Calculated properties

When thermal ALD of Pt on Pt(111) from Pt(CH3)2(CO)2, then O2, then NH3 (doses: 10 Pa for 2 s then 100 Pa for 10 s then 100 Pa for 10 s, with 5 s purges) is calculated with a mean-field microkinetic model on r²SCAN+rVV10//rev-vdW-DF2 (worse than guessing on published processes) (remark: this model missed its lab check; the model has no sink for the precursor's carbon, so any that stays limits growth; saturation is unsure, as dense layers rebuild the surface; no growth of Pt, with solid C favoured; that may be false, as this functional puts deposition too far uphill), the net Pt deposition per ALD cycle at 100 °C is 0.14 atoms/nm².